Computed values

crystal  symmetry  case  expt.  functional  result
InGaS2  P-6m2  -1.5% uniaxial strain along [0001]  -  PBE+D3  volume per atom 24.2 Å3/atom
rhombohedral ordered Cd₀.₅Zn₀.₅O  R3m, #160  at a pressure of 4 GPa  -  GGA-PBEsol  ΔV/V0 -3.174 %
orthorhombic ordered In₀.₅Ga₀.₅P₀.₇₅As₀.₂₅  Pmm2, #25  -  -  GGA-PBEsol  calculated bandgap 0.53 eV
Ta2O5  Pmmn  -  Ta2O5 (phase not stated): band gap 4.2 eV (300 K)  vdW-DF-cx  calculated bandgap 2.04 eV